Simulation summary

- Y2ScAu2 (P4/mbm), (100) surface, 11.9 Å film: r²SCAN E_vac − EF 3.3 eV
- Y4ZnGa3(100) (Imm2, #44), 6.0 Å film: BEEF-vdW E_vac − EF 3.3 eV
- CaPtH4, (001)-oriented film, about 10 Å thick (on the ordered crystal's own axes), with Cl for the outermost H: r²SCAN (remark: doubtful) E_vac − EF 4.2 eV
- ScPt4Al3(11-20) (R-3m, #166), 4.3 Å film: HSE06 E_vac − EF 4.4 eV
- SrAg2GaSi (I4mm), (100) surface, 8.9 Å film: SOGGA E_vac − EF 3.5 eV
- CoPS(010) (Pmn2_1, #31), 8.7 Å film: r²SCAN+rVV10 (remark: doubtful) E_vac − EF 5.2 eV
- Hf2Co3Si4(001) (P2_1/c, #14), 7.2 Å film: PBEsol E_vac − EF 4.5 eV
- Mg5Zn4Al4 (I4/m), (101) surface, 3.8 Å film: HSE06 E_vac − EF 3.7 eV
- Rh3BSn(101) (P4/mbm, #127), 10.2 Å film: r²SCAN E_vac − EF 4.4 eV
- Pd2In(110) (C2/m, #12), 3.7 Å film: HSE06 E_vac − EF 4.3 eV
- Ta3Cr, (110)-oriented film, about 9 Å thick, with W for the outermost Cr: vdW-DF-cx E_vac − EF 4.4 eV
- Sc2Zr2Ag(110) (I4/mmm, #139), 4.5 Å film: PBEsol E_vac − EF 3.6 eV
- Au4InSi(100) (P-1, #2), 13.4 Å film: LDA (remark: doubtful: the cells may differ in a second way, such as a distortion that only some of them made, so their differences needn't come from the stated change) E_vac − EF 4.6 eV
- Ir5CoAl4, (110)-oriented film, about 8 Å thick, with Cu for the outermost Co: PBEsol E_vac − EF 5.1 eV
- MgYPd(10-10) (P-62m, #189), 6.4 Å film: PBEsol E_vac − EF 3.2 eV
- Ti3MoRh2 (P4/mmm), (110) surface, 8.8 Å film: HSE06 E_vac − EF 4.3 eV
- TiNbVIr, (110)-oriented film, about 13 Å thick: PBEsol E_vac − EF 4.5 eV
- Sc2As(001) (P4/nmm, #129), 14.8 Å film: r²SCAN E_vac − EF 2.5 eV
- Ni2Cu(001) (C2/c, #15), 8.1 Å film: HSE06 (remark: doubtful: the cells may be in different spin or electronic states, so their differences needn't come from the stated change) E_vac − EF 4.3 eV
- PdAg2(001) (Pnma, #62), 13.6 Å film: HSE06 (remark: doubtful) E_vac − EF 4.5 eV
- Nb5GaSn2(001) (C2/c, #15), 11.5 Å film: PBEsol E_vac − EF 4.1 eV
- TiMoSeTe3 (C2/m, #12), atomically thin sheet, 2 layers: rVV10 E_vac − EF 5.3 eV